First-principles data

germanium oxide, (101)-oriented film, about 7 Å thick, with S for the outermost O | PBE0@PBE | calculated minimum direct band gap: 2.628 eV
TaNbC$_{2}$ (space group P$\bar{6}$m2), (11$\bar{2}$0) facet, 5.6 Å film | PBEsol (remark: doubtful: it includes the strain energy of another functional's geometry) | E$_{surf}$: 2.3 J m⁻²